Computed values

Task: estimate the HSE06 on r²SCAN+rVV10 geometries result for t-phase ZrO2 (space group P42/nmc) with 6.25 cation% Zn and 6.25 cation% W (cell and ions relaxed to zero stress, single Zr28Zn2W2O64 SQS cell) (remark: not checked against measurements).
Answer: calculated energy band gap (counting any defect levels) 4.32 eV